Computed values

pseudomorphic Nb on bare θ-TaN(0001), ending in Ta
functional: rev-vdW-DF2
remark: the same calculation in r2SCAN+rVV10 missed its lab check on wetting
energy per atom to add monolayer 1 from the unstrained bulk metal (negative if it wets): -0.21 eV
energy per atom to add monolayer 2 from the unstrained bulk metal: 0.13 eV
energy per atom to add monolayer 3 from the unstrained bulk metal: 0.10 eV
change in surface energy from the first monolayer, against the bulk metal: -0.45 J/m²

the gas-phase dissociation SnMe3(NHMe)⁻ → SnMe3 + NHMe⁻
functional: ωB97M-V//ωB97X-D3(BJ)
remark: not checked against measurements; the ion is at best metastable
dissociation energy at 0 K: 1.99 eV

diamond-cubic Ge (space group Fd-3m), Si interstitial, +2 charge state, 1 × 10²⁰ defects per cm³, excluding phonon scattering by free carriers
functional: PBEsol (partly with r2SCAN force constants) + T-matrix and Boltzmann transport
remark: the same calculation in r2SCAN missed its lab check on dopants that give free carriers; from a small supercell, whose images affect the defect strongly; the host's gap nearly or wholly closes in this functional
lattice thermal conductivity at 300 K (with only the defect's force-constant change, as if it had no mass): 37.9 W/(m K)

amorphous HfO2 with 6.7 OH/nm², reaction O-H* + Ru(EtCp)2 → O-Ru(EtCp)* + EtCpH (Ru(EtCp)2 = bis(ethylcyclopentadienyl)ruthenium) at a full inhibitor layer of butylphosphonic acid (bound by BuPO3H2 + OH* → PC4H10O3* + H2O; 3.3 per nm²), A = 1.19 nm² per cell
functional: HSE06-D3(BJ)//r2SCAN+rVV10
remark: not checked against measurements; one patch of a glass that a learned potential made
transition-state energy (relative to the separated reactants): 3.19 eV
activation barrier (from the adsorbed state): 3.98 eV
shift of the transition-state energy by the inhibitor (inhibited less uninhibited surface, each at its best site): 2.46 eV
reaction energy (from the separated reactants to the adsorbed products): 3.13 eV
reaction energy (from the separated reactants to the separated products): 2.01 eV

isolated Rb⁰–Au⁰ atom pair, classical trajectories on the repulsive branch of the lowest potential curve found, Au impinging on stationary Rb, laboratory impact energy
functional: scalar-relativistic r2SCAN
remark: not checked against measurements
nuclear stopping cross section (at 330 eV): 721 eV Å²
nuclear stopping cross section (at 991 eV): 1410 eV Å²
nuclear stopping cross section (at 3305 eV): 2710 eV Å²
nuclear stopping cross section (at 9914 eV): 4450 eV Å²

Cl⁻ + BCl2(NH3) dissociation channel of the weakly bound gas-phase adduct BCl3(NH3)⁻
functional: ωB97M-V//ωB97X-D3(BJ)
remark: not checked against measurements; the ion is at best metastable; a dipole-bound anion wouldn't show in this basis
dissociation energy at 0 K: 1.18 eV

the reaction cyclo[CH(O)CHCHCHCH]* → (Cp)* + O* on Mo(111)
functional: harmonic transition-state theory on r2SCAN+rVV10//rev-vdW-DF2
remark: the same calculation in rev-vdW-DF2 missed its lab check on barriers
log10 of the forward rate constant in s⁻¹ (200 °C): 11.0
log10 of the forward rate constant in s⁻¹ (300 °C): 11.4
log10 of the forward rate constant in s⁻¹ (400 °C): 11.7
log10 of the backward rate constant in s⁻¹ (300 °C, per site at unit coverages): -2.3

cubic Laves phase Al2La (space group Fd-3m), r2SCAN structure
functional: PBEsol + Boltzmann transport with a constant relaxation time
remark: the same calculation in r2SCAN missed its lab check on Hall coefficients for a constant mean free path
ordinary weak-field Hall coefficient at 295 K (negative if electron-like): 2.21 ×10⁻¹⁰ m³/C

ZrO2 in the polar orthorhombic Pca2_1 phase, (111) film, -3% biaxial strain, homogeneous switching via Pbcm with O crossing the cation planes
functional: LDA
remark: the same calculation in r2SCAN+rVV10 missed its lab check; real films switch at far lower fields
intrinsic coercive field from the path's steepest slope (forward): 12.0 MV/cm
intrinsic coercive field from the path's steepest slope (backward): 12.1 MV/cm

zinc-blende Ge0.5Si0.5, Ru atom occupying a Si lattice site, RTA, T = 300 K, defect concentration 1×10²⁰ cm⁻³, charge state 0, ordered model
functional: HSE06 (partly with r2SCAN force constants) + T-matrix and Boltzmann transport
remark: the same calculation in r2SCAN missed its lab check; from a small supercell, whose images affect the defect strongly; the real, disordered material conducts heat much less well
phonon frequency (below which 50% of the heat is carried): 1.4 THz
phonon mean free path (below which 50% of the heat is carried): 750 nm

reaction Ta(N(CH3)2)2* → Ta(N(CH3)2)* + N(CH3)2* on Si-terminated TaSi2(10-12)
functional: harmonic transition-state theory on r2SCAN+rVV10//rev-vdW-DF2
remark: the same calculation in rev-vdW-DF2 missed its lab check on barriers
log10 of the forward rate constant in s⁻¹ (200 °C): 6.5
log10 of the forward rate constant in s⁻¹ (300 °C): 7.7
log10 of the forward rate constant in s⁻¹ (400 °C): 8.6
log10 of the backward rate constant in s⁻¹ (300 °C, per site at unit coverages): 6.7

SrBi3 (space group Pm-3m), cell and coordinates from the r²SCAN meta-GGA
functional: LAK
remark: without dispersion, so weakly bound layers or chains may lie too far apart
ballistic conductance per area (across the (001) plane): 0.574 ×10¹⁵ S/m²
ballistic conductance per area (across the (110) plane): 0.567 ×10¹⁵ S/m²
ballistic conductance per area (across the (111) plane): 0.582 ×10¹⁵ S/m²